Simulation summary

compound, symmetry, functional, remark, mean electron effective mass [electron masses]
aluminum hafnium oxide (Al2HfO5), C2/c, DFT-r2SCAN, doubtful, 1.12